First-principles data

Within PBE+D4, a neutral O interstitial in Ga2InN3 (space group P-3m1) (24-atom cell, from the pure elements) (remark: doubtful: it includes the strain energy of another functional's geometry) is found to have a defect formation energy of 1.32 eV.

Within PBE, Cd5S6Zn (space group P31m) is found to have a formation enthalpy of -0.66 eV per atom.

a CeCu2Ge2(100) slab (space group I4/mmm) (6.2 Å film) was studied in PBEsol, where its work function φ equals 4.01 eV.

A free-standing 2D crystal of BiBr4Li (space group C2/m) (1 layer) was studied in PBEsol+D3(BJ), where its ionisation energy equals 6.99 eV.